Calculated properties

| compound | symmetry | system | functional | result |
|---|---|---|---|---|
| CsAs2Te4 | P-1 | (0 1 0) slab | r2SCAN+rVV10 | ionization potential (IP) 4.08 eV |
| bismuth manganese vanadium oxide BiMnVO5 | P-1 | temperature: 300, mass of: Bi, mass: 55.0 | Boltzmann equation in r2SCAN+U, with Bi's mass set to 55 | mean relative phonon linewidth at 300 K (BTE, r2SCAN+U, one element's mass changed) 2.99 %; fraction of κL due to wave-like tunneling at 300 K from the r2SCAN+U Boltzmann transport equation with one element's atomic mass altered 10.90 %; relative contribution of four-phonon processes to the scattering of heat-carrying modes at 300 K, from the r²SCAN+U Boltzmann transport equation with the atomic mass of one element modified 7.1 %; Λ50 at 300 K (phonon BTE, r2SCAN+U, mass of one element changed) 28.2 nm |